Simulation summary

Within PBE+U, rutile-type F₂V ((001) plane strained biaxially by +0.5%) is found to have a net magnetic moment μ of 1.00 Bohr magnetons per atom. Within LDA, TiNi3 (space group Pm-3m) (on the lattice of TiPt3) is found to have a net magnetic moment μ of 0.00 Bohr magnetons per atom. PtNiAu2 (space group P2/m) was studied in GGA-PBE, where its net magnetic moment μ equals 0.14 Bohr magnetons per atom. Within GGA-PBEsol, Cr₂SbTe (space group P6̄m2) ((0001)-plane biaxial strain: +2.4%, cell clamped out of plane) is found to have a net magnetic moment μ of 1.58 Bohr magnetons per atom.